Computed values

We ran LAK ΔSCF on r2SCAN geometries on an O atom (neighbours Ga at 1.87 Å (which has 4 O), Zn at 1.97 Å (4 O), Zn at 2.00 Å (4 O), In at 2.20 Å (6 O)) in InGaZnO4 (amorphous, quench rate = 3 K/ps) (melt-quench model no. 7, without defects) (remark: not checked against measurements; a learned potential made the glass) and found that its core-level O 1s binding-energy shift (relative to its element's mean in the defect-free film) is 0.31 eV.

We ran PBEsol ΔSCF on r2SCAN+rVV10 geometries on an O atom (bonded to H and C, and to Si of the surface) of intact adsorbed EtOH on dried amorphous SiO2, with strained, exposed Si and 1.4 free OH per nm² (coverage 0.69 per nm²) (remark: not checked against measurements; one small patch, and a learned potential made the glass; the surface is metastable, as it has a lower form) and found that its core-level O 1s binding-energy shift (relative to O bonded to H and C in gaseous EtOH) is 2.33 eV.